DFT results

r²SCAN+rVV10 predicts that cluster of 6 Mn atoms on Cu(111) (minimum-energy piled-up or vertical arrangement) has a d_min(Mn-Mn) in the cluster of 2.52 Å, a minimum distance to surface Cu atoms of 2.43 Å, a cluster net charge from Bader analysis of 1.80 e, a μ_spin(cluster), Hirshfeld of 9.7 Bohr magnetons and an energy to detach the cluster from the support with its shape held frozen (positive if bound) of 10.09 eV.
ωB97M-V/SMD//B3LYP-D4 gives nucleophilic attack by F⁻(aq) on the SiON model cluster Si(NH2)2(OH)-OSiH3 with rupture of the Si–O bond (plus 3 explicit H2O, etchant conc. 1 M, proceeding associatively) (remark: this method missed its lab check; the change with temperature is unreliable) a free energy of activation ΔG_act (80 °C, max. rise from reactants or any prior minimum) of 79.7 kJ mol⁻¹ and a log₁₀(k_TST/s⁻¹) per bond (80 °C, [etchant] = 1 M) of 1.1.
r²SCAN+rVV10 gives a neutral In atom on Ga's site in bare A face of GaAs(111) reconstructed with 2×2 periodicity (in-plane supercell area 1.66 nm²) a Bader charge of the In atom (in the top atomic layer) of 0.71 e, a Bader charge of the In atom (in the third atomic layer) of 0.78 e and a Bader charge of the In atom (in the fifth atomic layer) of 0.82 e.
r2SCAN meta-GGA gives an O atom (bonded to 2 In and 1 Zn; to 3 In and 1 Zn without the defect; 3.27 Å from the defect) at interstitial H (charge -1; as a hydroxyl; nearest metals In at 2.6 Å, Ga at 2.6 Å, Ga at 3.1 Å, In at 3.3 Å and Ga at 3.4 Å) in amorphous InGaZnO4 of low density (5.53 g/cm³) (remark: such values missed their lab check; a learned potential made the glass; metals trap two of the electrons, and in HSE06 such forms are almost never as stable as charge +1) a nuclear quadrupole coupling constant C_Q of ¹⁷O of 5.95 MHz and a η (EFG) of 0.29.
r²SCAN with HSE06 band edges gives a S dopant on an O site (S_O) in polar orthorhombic zirconia (Wyckoff position 4a, coordinated by 3 Zr and 1 O at 2.23 Å on average, most favourable growth limit, μ_S − μ_S(element) = -1.89 eV and μ_O − μ_O(element) = -4.68 eV) (remark: an unsure finite-size correction; not checked against measurements) a formation energy (charge +4, Fermi level at VBM) of -4.41 eV.
r2SCAN meta-GGA gives Mg-substituted ZnO in the layered hexagonal phase, kept flat, with Mg at 66.7% cation-site occupancy (epitaxially strained to the (0001) plane of the wurtzite phase at 0% biaxial strain, single Mg32Zn16O48 SQS) (remark: not checked against measurements) a cell parameter a of 3.263 Å and a lattice constant c of 4.515 Å.
r²SCAN+rVV10 predicts that polar orthorhombic (Pca21) Hf0.5Zr0.5O2 with La on 6.25% of the cation sites and compensating vacancies on 1.56% of the O sites ((111) film at -1% biaxial strain, one quasi-random Hf15Zr15La2O63 cell, uniform polarization reversal with the polar and spacer layers swapping roles) (remark: not checked against measurements) has a polarization switching barrier of 54.3 meV per formula unit, an energy of the polarization-reversed state with respect to the starting state, for a fixed dopant arrangement of 32.2 meV per formula unit, a Ps = ΔP/2 along the c axis of 50.2 μC/cm² and a spontaneous polarization in the film thickness direction of 29.5 μC/cm².
r²SCAN-D4/SMD//B3LYP-D4 predicts that the aqueous cleavage of the Ga-As bond of GaCl2(H2O)-AsH2 (a cluster model of GaAs) by OH⁻ (3 further explicit waters, etchant at 1 mol/L, hydrolysis) (remark: this method missed its lab check; includes the metal's uptake of water; the metal may hold too few waters) has a reactant-complex free energy at 25 °C, referenced to the free reactants of -62.1 kJ mol⁻¹, a Gibbs energy of the first transition state relative to the separated reactants (Ga-As breaks, 25 °C) of 40.4 kJ/mol, a Gibbs energy of the intermediate relative to the separated reactants (with the bond broken and no new group other than water on the metal, 25 °C) of 11.6 kJ/mol and a Gibbs free energy of the product complex relative to the separated reactants at 25 °C of -57.6 kJ mol⁻¹.
PBE0-D3(BJ)//ωB97X-D3(BJ) predicts that the gas-phase dissociative electron attachment e⁻ + Hf(MeCp)2Me → Hf(MeCp)2 + CH3⁻ (remark: not checked against measurements; a ground state's spin is unsure) has a 0 K thermochemical limit for the reaction of 3.24 eV.
PBEsol + a wind-force scattering model gives a single Si self-diffusion hop by the vacancy mechanism in orthorhombic LuSi (lutetium monosilicide) in Cmcm, No. 63 (jump vector (0, 0, -1) in fractional coordinates, jump length 3.75 Å) (remark: the same calculation in r2SCAN missed its lab check; its sign is often wrong in transition metals) a K (= Z*w·ρ, j ∥ jump direction, negative along the electron flow) of -95 μΩ-cm.
HSE06 hybrid DFT predicts that the H-decorated N_O defect in the near-interface region of a-Al2O3 on bixbyite In2O3(001) (2.5 Å from interface 1, on the bixbyite In2O3 side) (remark: one site in one model) has a total spin moment in charge state 0 of 0.00 Bohr magnetons.
PBE0-D3(BJ)//ωB97X-D3(BJ) gives the gas-phase formation of RhH(CH2CHCH2)2 and BH2CH2CHCH2 from Rh(CH2CHCH2)3 and BH3 via ligand exchange (remark: not checked against measurements) an enthalpy change from reactants to products at 298 K of -4.1 kJ mol⁻¹.
ωB97X-D3(BJ) predicts that gaseous PO(OH)⁺ (doublet, cation of: hydroxooxophosphorus) has a harmonic vibrational frequency of mode 1 of 6 (ascending order) of 333 cm^-1, a harmonic vibrational frequency of mode 2 of 6 (ascending order) of 448 cm^-1, a harmonic vibrational frequency of mode 3 of 6 (ascending order) of 808 cm^-1, a harmonic vibrational frequency of mode 4 of 6 (ascending order) of 1006 cm^-1, a harmonic vibrational frequency of mode 5 of 6 (ascending order) of 1282 cm^-1 and a harmonic vibrational frequency of mode 6 of 6 (ascending order) of 3671 cm^-1.
r²SCAN+rVV10//rev-vdW-DF2 gives COH/IrAl(110) with mixed Al/Ir termination (remark: the same calculation in rev-vdW-DF2 missed its lab check) a formation energy referenced to gas-phase CH4, H2O and H2 of 1.51 eV.
r2SCAN meta-GGA gives decohesion at a (10-10) layer of interstitial hydrogen atoms in hexagonal AlN (aluminum nitride) in P63mc, No. 186 (B4 structure, planar density of hydrogen atoms 1.62/nm², equivalent to 1 in 4 primitive cells of the plane, zero net cell charge, atomic layers 1.79 Å apart at the cleavage plane, each half ending in Al and N) (remark: on a k-mesh that may miss the band edges) a calculated Eg with the two halves rigidly pulled apart by 0.25 Å of 1.84 eV, a calculated Eg with the two halves rigidly pulled apart by 0.45 Å of 1.83 eV, a calculated Eg with the two halves rigidly pulled apart by 0.65 Å of 1.77 eV, a calculated Eg with the two halves rigidly pulled apart by 0.9 Å of 1.64 eV, a calculated Eg with the two halves rigidly pulled apart by 1.4 Å of 1.36 eV and a calculated Eg with the two halves rigidly pulled apart by 2.2 Å of 1.17 eV.
r2SCAN meta-GGA predicts that rhombohedral Ca3Au4 in R-3, No. 148 (geometry optimized at the r²SCAN level) has an areal ballistic conductance for transport normal to the (0001) plane of 0.345 ×10¹⁵ S/m², an areal ballistic conductance for transport normal to the (10-10) plane of 0.311 ×10¹⁵ S/m², an areal ballistic conductance for transport normal to the (11-20) plane of 0.310 ×10¹⁵ S/m² and an areal ballistic conductance for transport normal to the (10-11) plane of 0.345 ×10¹⁵ S/m².
PBE0-D3(BJ) gives the gas-phase reaction GaMe2(NHMe) → GaMe2 + NHMe (remark: not checked against measurements) a bond dissociation enthalpy (BDE) at 298 K of 345.3 kJ mol⁻¹ and a ΔS_rxn at 298 K and 1 bar of 174 J/(mol K).
ωB97M-V without VV10//ωB97X-D3(BJ) predicts that gaseous RhF2(NH2) (name: amidodifluororhodium) (remark: not checked against measurements; a ground state's spin is unsure) has a static isotropic electronic polarizability α_iso of 7.00 Å3.
PBE0-D3(BJ)/SMD//B3LYP-D4 with no outer waters gives the aqueous half-reaction [VOF3(H2O)2] + H⁺ + e⁻ ⇌ [VF3(OH)(H2O)2] (remark: the same calculation in ωB97M-V/SMD missed its lab check; the method's mean absolute error on like measurements is 0.38 V) a standard redox potential (vs. SHE) of 0.84 V.
r²SCAN+rVV10 gives perovskite (SrTiO3)_8 containing 4 substitutional Ba at Sr positions (one quasi-random cell, (001) film at +1% biaxial strain, space group Ama2, pseudocubic axes a ≤ b) (remark: this method missed its lab check; for one orientation of the dopants; the cell is polar, so this may be a frozen ferroelectric's response; r2SCAN+rVV10 missed a lab check of how strain shifts anatase's soft mode; omits the quantum motion that keeps real SrTiO3 non-polar) a wavenumber of the soft transverse optical phonon polarised along a of 151 cm^-1, a soft-mode frequency ωs in the b direction of 151 cm^-1, a frequency of the soft mode polarized along c of 88 cm^-1, a fractional soft-mode contribution to ε_ion along a of 0.16, a b-axis soft-mode contribution normalized to the b-axis ionic dielectric constant of 0.16 and a soft-mode dielectric strength normalised to the sum over all polar phonons (E ∥ c) of 0.84.
r²SCAN+rVV10 gives a 5-layer stack of MoS2 in AbA CaC BcB CbC BaB stacking (stacking sequence read from the bottom up, capital letters denote anions) a vertical distance between the adjacent surface atomic planes of layers 1 and 2, counted from the bottom of 3.100 Å, a vertical distance between the adjacent surface atomic planes of layers 2 and 3, counted from the bottom of 3.092 Å, a vertical distance between the adjacent surface atomic planes of layers 3 and 4, counted from the bottom of 3.113 Å and a vertical distance between the adjacent surface atomic planes of layers 4 and 5, counted from the bottom of 3.101 Å.
r²SCAN+rVV10 predicts that wurtzite Al0.75Sc0.25N with 4.17% B on the cation sublattice (relaxed lattice parameters and positions (zero stress), one Al34Sc12B2N48 SQS, no configurational averaging) has a mass per unit volume of 3.382 g cm⁻³, an effective polar phonon frequency for E ⊥ c of 614 cm^-1 and an effective polar optical phonon frequency parallel to the c axis of 506 cm^-1.
r²SCAN+rVV10//rev-vdW-DF2 predicts that the surface reaction Mo(NH3)Cl4(ads) → Mo(NH2)Cl4(ads) + H(ads) on the Mo/N-terminated (001) plane of β-Mo2N (remark: the same calculation in rev-vdW-DF2 missed its lab check; may include the slab's own magnetism) has an activation energy from the adsorbed reactant of 1.39 eV.
ωB97M-V//ωB97X-D3(BJ) gives gaseous Zn(OH)(acac) (name: (acetylacetonato)(hydroxo)zinc) a proportion of C 2p character in the extra electron's orbital in the optimised anion structure of 62 %, a proportion of O 2p character in the extra electron's orbital in the optimised anion structure of 23 %, a proportion of H 1s character in the extra electron's orbital in the optimised anion structure of 9 %, a portion of the geometry-optimised anion's extra-electron orbital falling outside the shells occupied in the free atoms of 6 % and an rms radius of the anion orbital holding the extra electron after geometry relaxation of 2.1 Å.